Computed values

rev-vdW-DF2 predicts that pseudomorphic Rh on bare cubic TaN(100) (remark: the same calculation in r2SCAN+rVV10 missed its lab check on wetting; depends on the slab's thickness, as the crystal is unstable; includes a change of the substrate itself; a soft, vacancy-free slab, unlike the real crystal) has an incremental formation energy per atom of layer 2 vs. unstrained bulk metal of 0.69 eV.